{"formula": "NiPd3Ag", "sg": "C2/c", "xc": "r2SCAN+rVV10", "remark": "doubtful: it includes the strain energy of another functional's geometry", "mixing energy relative to Pd4Ag and Ni4Ag in the Immm structure [meV/atom]": -2.098}